DFT results

NbRe (Cmmm) / mBEEF / formation energy from the elements: -0.17 eV atom⁻¹
monoclinic intermetallic Ir₂Pt₂Cu₃ (C2/m) / DFT (r2SCAN) / formation energy from the elements: 0.02 eV atom⁻¹
KAuS2O8 (P-1) / DFT (r2SCAN) / formation energy from the elements: -1.36 eV atom⁻¹
cubic sodium lithium niobium oxide (NaLi₃Nb₄O₁₂) (Im-3m) / DFT (PBEsol) / formation energy from the elements: -2.53 eV atom⁻¹
tetragonal Cs₂F₅KOZr (I4mm) / DFT-LDA (remark: doubtful: it includes the strain energy of another functional's geometry) / formation energy from the elements: -3.35 eV atom⁻¹
trigonal intermetallic Mn₂Co₃Sn (P-3m1) / DFT (PBEsol) / formation energy from the elements: -0.07 eV atom⁻¹
rhombohedral strontium lanthanum tantalum oxide (Sr₂LaTaO₆) (R-3) / hybrid DFT (HSE06) / formation energy from the elements: -3.22 eV atom⁻¹
tetragonal intermetallic FeIr₂Al₄ (P4₂/mmc) / DFT (r2SCAN) / formation energy from the elements: -0.66 eV atom⁻¹
In3AlAs2Sb2 (Pmm2) / hybrid DFT (HSE06) (remark: doubtful: it includes the strain energy of another functional's geometry) / formation energy from the elements: -0.31 eV atom⁻¹
NbS (P63/mmc), started as wurtzite / MS-PBEl / formation energy from the elements: -0.34 eV atom⁻¹
La4PdCuZn2 (P-6m2) / r2SCAN+D3(BJ) / formation energy from the elements: -0.32 eV atom⁻¹
rhombohedral calcium nickel vanadium oxide (Ca₃NiVO₆) (R-3c) / DFT (r2SCAN) / formation energy from the elements: -2.73 eV atom⁻¹
tetragonal intermetallic V₂Mn (I4/mmm) / DFT (PBEsol) / formation energy from the elements: -0.26 eV atom⁻¹
tetragonal intermetallic Ti₅Co₄Ag (P4/mmm) / DFT (r2SCAN) (remark: doubtful: it includes the strain energy of another functional's geometry) / formation energy from the elements: -0.30 eV atom⁻¹
orthorhombic intermetallic HfTa₂Ir₃Zn₆ (Cmm2) / PET-OMat-S (machine-learned potential) / formation energy from the elements: -0.28 eV atom⁻¹
Ti5ZnSi2 (I4/mmm) / BEEF-vdW (remark: doubtful: it includes the strain energy of another functional's geometry) / formation energy from the elements: -0.31 eV atom⁻¹